DFT results

At the EAM (force field) level, ZrFeNiPd$_{3}$ [R3m] shows a volume of 15.0 Å³ per atom.
According to vdW-DF2, Y$_{4}$SnSiS$_{2}$ [I$\bar{4}$m2] has a volume of 26.2 Å³ per atom.
According to MS-PBEl, V$_{8}$Ga$_{2}$PbSi [I4/mmm] has a volume of 14.2 Å³ per atom.
At the SevenNet-l3i5 (machine-learned potential) level, TaNb$_{4}$CN$_{4}$ [I4mm] shows a volume of 11.1 Å³ per atom.
At the HSE06 level, InGaAl3Sb5 [R3m] shows a volume of 30.4 Å³ per atom.
At the PBEsol level, Cs$_{2}$Al$_{2}$P$_{2}$S [C2/m] shows a volume of 27.1 Å³ per atom.
According to PBEsol, Si$_{3}$Ge$_{5}$ [Cm] has a volume of 21.6 Å³ per atom.
At the PBEsol level, Sr$_{3}$Pt$_{4}$Ge$_{2}$ [C2/m] shows a volume of 22.8 Å³ per atom.
According to PBEsol, Pb$_{2}$MgF$_{6}$ [Fmmm] has a volume of 13.3 Å³ per atom.
At the HSE06+D3 level, La4HF3Cl8 [Imm2] shows a volume of 24.2 Å³ per atom.
At the PET-MAD-S 1.6 (machine-learned potential) level, La$_{2}$ZnCdSi$_{2}$ [C2] shows a volume of 23.8 Å³ per atom.
According to r²SCAN, CsRbK$_{2}$Ca$_{4}$Sb$_{4}$ [I4mm] has a volume of 41.1 Å³ per atom.